Calculated properties

ThCoGa (P-62m) by PBEsol+SOC => plasma frequency along the a axis 2.5 eV, plasma energy along the c axis 3.7 eV
Cd2 Yb1 (#194) by r²SCAN => plasma frequency ωp 3.8 eV, rms Fermi velocity 0.46 ×10⁶ m/s, density of states at the Fermi level for both spins 0.63 per eV per atom, dimensionless electron–phonon coupling (EPC) strength λ 0.20, transport e-ph coupling strength (λtr) 0.21, median phonon energy weighted by α_tr²F(ω)/ω 8.6 meV
Cu1 Ni3 Si2 Sr2 (#156) by r²SCAN => plasma frequency ωp 5.2 eV, rms Fermi velocity 0.67 ×10⁶ m/s, density of states at the Fermi level for both spins 0.43 per eV per atom, dimensionless electron–phonon coupling (EPC) strength λ 0.27, transport e-ph coupling strength (λtr) 0.28, median phonon energy weighted by α_tr²F(ω)/ω 20 meV
Dy1 Pd2 Sn1 (#225) by r²SCAN => plasma frequency ωp 4.5 eV, rms Fermi velocity 0.57 ×10⁶ m/s, density of states at the Fermi level for both spins 0.46 per eV per atom, dimensionless electron–phonon coupling (EPC) strength λ 1.54, transport e-ph coupling strength (λtr) 1.69, median phonon energy weighted by α_tr²F(ω)/ω 3.7 meV
As1 Nb3 Te3 (#176) by r²SCAN => plasma frequency along the a axis 1.2 eV, plasma energy along the c axis 2.2 eV
Sc3PtAl3Ge2 (P-62m) by PBEsol+SOC => plasma frequency ωp 3.0 eV, rms Fermi velocity 0.35 ×10⁶ m/s, density of states at the Fermi level for both spins 0.50 per eV per atom, dimensionless electron–phonon coupling (EPC) strength λ 0.48, transport e-ph coupling strength (λtr) 0.46, median phonon energy weighted by α_tr²F(ω)/ω 23 meV
Ca3Ir4Ge4 (I-43m) by PBEsol+SOC => plasma frequency ωp 2.0 eV, rms Fermi velocity 0.20 ×10⁶ m/s, density of states at the Fermi level for both spins 0.73 per eV per atom, dimensionless electron–phonon coupling (EPC) strength λ 0.68, transport e-ph coupling strength (λtr) 0.72, median phonon energy weighted by α_tr²F(ω)/ω 14 meV
Pt1 Sn1 Y1 (#189) by PBEsol+SOC => plasma frequency ωp 2.8 eV, rms Fermi velocity 0.45 ×10⁶ m/s, Allen–Dynes logarithmically averaged phonon energy 10 meV, ħω̄_2 13 meV, λ⟨ω²⟩ 34 meV², median phonon energy weighted by α²F(ω)/ω 10 meV
Al1 Si3 Sr2 (#44) by r²SCAN => plasma frequency along the a axis 4.9 eV, b-axis plasma energy 3.4 eV, plasma energy along the c axis 3.1 eV
Cd1 Er1 Ni4 (#216) by r²SCAN => plasma frequency ωp 3.7 eV, rms Fermi velocity 0.35 ×10⁶ m/s, Allen–Dynes logarithmically averaged phonon energy 18 meV, ħω̄_2 20 meV, λ⟨ω²⟩ 56 meV², median phonon energy weighted by α²F(ω)/ω 18 meV
C2 Co1 Lu1 (#38) by r²SCAN => plasma frequency ωp 2.6 eV, rms Fermi velocity 0.26 ×10⁶ m/s, Allen–Dynes logarithmically averaged phonon energy 34 meV, ħω̄_2 49 meV, λ⟨ω²⟩ 770 meV², median phonon energy weighted by α²F(ω)/ω 36 meV
Ho2RhSi3 (P63/mmc) by r²SCAN => plasma frequency ωp 2.9 eV, rms Fermi velocity 0.50 ×10⁶ m/s, Allen–Dynes logarithmically averaged phonon energy 19 meV, ħω̄_2 25 meV, λ⟨ω²⟩ 160 meV², median phonon energy weighted by α²F(ω)/ω 19 meV